Simulation summary

[r2SCAN+U] barium iron titanium oxide Ba3Fe2TiO9 (space group P6_3mc, no. 186): m_e* in the ab plane = 1.4 m₀
[r2SCAN+rVV10] Ba4Au2AsP (space group P2/m): electron effective mass m* along a direction tilted 4° from the reciprocal axis a* = 0.29 m₀, electron mass parallel to the b-axis = 0.39 m₀, electron effective mass in a direction tilted 4 degrees from the c axis = 0.41 m₀
[r²SCAN] lithium rhodium hydride Li3RhH4 (space group Cmcm, no. 63): effective electron mass in the a direction = 0.099 m₀, electron mass parallel to the b-axis = 0.81 m₀, c-axis electron effective mass = 1.4 m₀
[r²SCAN] Zr4ON3F5 (space group P21/c): electron mass parallel to the b-axis = 0.81 m₀, electron effective mass at 3° from the normal to the ab plane = 0.96 m₀, electron mass 3° off the a-axis = 2.9 m₀
[r2SCAN+U] Ag2Mn2Fe(PO4)3 (space group C2, no. 5): c-axis electron effective mass = 16 m₀, electron mass parallel to the b-axis = 29 m₀
[r²SCAN] Y4N2Se2S (space group C2/m, no. 12): electron mass parallel to the b-axis = 0.41 m₀, electron mass 9° off the a-axis = 2.0 m₀, electron effective mass at 9° from the normal to the ab plane = 7.5 m₀
[r²SCAN] lutetium palladium oxide Lu2PdO4 (space group Cmce, no. 64): c-axis electron effective mass = 1.4 m₀, electron mass parallel to the b-axis = 1.4 m₀
[r2SCAN+rVV10] C8H10N2 (space group P2_1/c, no. 14): electron effective mass along a direction 3° from [101] = 0.79 m₀, electron effective mass along a direction 16° from [10−1] = 5.4 m₀, electron mass parallel to the b-axis = 10 m₀
[r2SCAN+rVV10] beryllium telluride (BeTe) (space group R-3m, no. 166): m_e* in the ab plane = 0.26 m₀, c-axis electron effective mass = 16 m₀
[r²SCAN] Ba3In2O5Se (space group P4/mmm, no. 123): m_e* in the ab plane = 0.24 m₀, c-axis electron effective mass = 0.22 m₀
[r2SCAN+rVV10] cesium promethium thulium telluride Cs3Pm2TmTe6 (space group C2/m, no. 12): electron mass parallel to the b-axis = 0.41 m₀, effective electron mass in the a direction = 0.42 m₀, effective mass of electrons along the ab-plane normal = 0.62 m₀
[r2SCAN+U] strontium magnesium vanadium fluoride SrMgVF6 (space group P-31c, no. 163): m_e* in the ab plane = 0.55 m₀, c-axis electron effective mass = 0.57 m₀
[r2SCAN+rVV10] SiSF2 (space group Pnna, no. 52): electron mass parallel to the b-axis = 1.1 m₀, effective electron mass in the a direction = 1.2 m₀
[r²SCAN] Ag2HgOCl2 (space group Cmc2_1, no. 36): c-axis electron effective mass = 0.37 m₀, electron mass parallel to the b-axis = 0.45 m₀, effective electron mass in the a direction = 0.62 m₀
[r²SCAN] Na2BaCuV2O8 (space group C2/c): effective electron mass in the a direction = 27 m₀
[r2SCAN+U+rVV10] CoMoO4Cl (space group P4/nmm, no. 129): m_e* in the ab plane = 5.8 m₀, c-axis electron effective mass = 9.9 m₀
[r2SCAN+U] sodium calcium tungsten oxide Na3Ca2WO6 (space group C2/m, no. 12): effective electron mass in the a direction = 2.6 m₀, electron mass parallel to the b-axis = 6.5 m₀, effective mass of electrons along the ab-plane normal = 8.4 m₀
[r2SCAN+rVV10] Rb2NaAlSb2 (space group Ibam): c-axis electron effective mass = 0.42 m₀, electron mass parallel to the b-axis = 0.79 m₀, effective electron mass in the a direction = 0.83 m₀
[r2SCAN+rVV10] cesium magnesium titanium sulfide Cs2MgTiS4 (space group Fddd, no. 70): effective electron mass in the a direction = 1.1 m₀, electron mass parallel to the b-axis = 3.6 m₀, c-axis electron effective mass = 12 m₀
[r2SCAN+rVV10] potassium samarium plutonium telluride K2SmPuTe4 (space group P2/m, no. 10): electron mass parallel to the b-axis = 5.5 m₀, electron mass 2° off the a-axis = 13 m₀
[r2SCAN+rVV10] Al2Te5 (space group I4/m): m_e* in the ab plane = 0.58 m₀, c-axis electron effective mass = 0.82 m₀
[r2SCAN+rVV10] AcSAt (space group R-3m): m_e* in the ab plane = 0.83 m₀, c-axis electron effective mass = 10 m₀
[r²SCAN] cesium magnesium cadmium fluoride Cs4Mg3CdF12 (space group R-3m, no. 166): m_e* in the ab plane = 0.69 m₀, c-axis electron effective mass = 1.2 m₀
[r²SCAN] thallium copper cadmium fluoride Tl3CuCd2F9 (space group C2/m, no. 12): electron mass parallel to the b-axis = 1.3 m₀, c-axis electron effective mass = 2.7 m₀, effective electron mass in the a direction = 47 m₀
[r2SCAN+rVV10] SmHIBr (space group R3m, no. 160): m_e* in the ab plane = 1.4 m₀, c-axis electron effective mass = 0.72 m₀
[r2SCAN+rVV10] AsPSe4 (space group C2/c, no. 15): electron mass 13° off the a-axis = 0.50 m₀, electron effective mass at 13° from the normal to the ab plane = 1.2 m₀, electron mass parallel to the b-axis = 2.4 m₀
[r²SCAN] rubidium pentafluoroantimonate (Rb2SbF5) (space group Cmcm, no. 63): c-axis electron effective mass = 0.83 m₀, effective electron mass in the a direction = 1.2 m₀, electron mass parallel to the b-axis = 1.6 m₀
[r²SCAN] copper palladium scandium oxide CuPdScO4 (space group Imma, no. 74): electron mass parallel to the b-axis = 0.71 m₀, effective electron mass in the a direction = 1.1 m₀, c-axis electron effective mass = 1.2 m₀
[r2SCAN+rVV10] C18H48Si4Sn (space group R3, no. 146): m_e* in the ab plane = 0.86 m₀, c-axis electron effective mass = 1.3 m₀
[r2SCAN+rVV10] thallium copper thorium selenide TlCuThSe3 (space group Cmcm, no. 63): effective electron mass in the a direction = 0.62 m₀, electron mass parallel to the b-axis = 1.5 m₀, c-axis electron effective mass = 5.2 m₀
[r²SCAN] Li2CdGeS4 (space group Pmn2_1, no. 31): effective electron mass in the a direction = 0.22 m₀, electron mass parallel to the b-axis = 0.38 m₀, c-axis electron effective mass = 0.39 m₀
[r2SCAN+rVV10] CuC10N2H6Br6 (space group P-1, no. 2): electron effective mass in a direction tilted 10 degrees from the c axis = 14 m₀, electron mass 7° off the a-axis = 19 m₀